DFT results

orthorhombic CdAlSbTe [Pmn2_1] / r2SCAN+rVV10 (remark: no self-trapped carrier was found) / self-trapping energy of the hole polaron 0.00 eV
tetragonal LuBi2O4I [P4/mmm] / r2SCAN meta-GGA (remark: no self-trapped carrier was found) / self-trapping energy of the hole polaron 0.00 eV
rhombohedral indium monosulfide (InS) [R-3m] / r2SCAN+rVV10 (remark: no self-trapped carrier was found) / self-trapping energy of the hole polaron 0.00 eV
tetragonal strontium gallium bromide SrGa2Br6 [P4_2/m] / r2SCAN meta-GGA / self-trapping energy of the hole polaron 0.81 eV / hole polaron level depth (ε_pol − E_VBM) 1.92 eV